First-principles data

Calculations on an O atom (bonded to 1 In and 2 Ga; 1.70 Å from the defect) at interstitial H (charge -1; as a hydroxyl; nearest metals Ga at 2.4 Å, In at 2.4 Å, Ga at 2.4 Å, In at 2.7 Å and Ga at 2.7 Å) in amorphous In-Ga mixed oxide with a molar In-to-Ga ratio of 2:1 with HSE06 on r2SCAN geometries (remark: such values missed their lab check; a learned potential made the glass; the structure isn't a minimum in HSE06; metals trap two of the electrons, and in HSE06 such forms are almost never as stable as charge +1) yield a quadrupole coupling C_Q of ¹⁷O of -3.98 MHz.

With DD-PBE0 on HSE06 geometries, we obtain for an interstitial rhodium atom (Rh_i) in Si (charge 0, spin 1/2, about C2v symmetry, nucleus: Si with 4 Si at 2.35 to 2.36 Å, 4.53 Å from the atom with the most spin, mean of 4 alike) (remark: sensitive to the k-mesh) a net spin on the atom (in its Voronoi cell) of 0.017 electrons.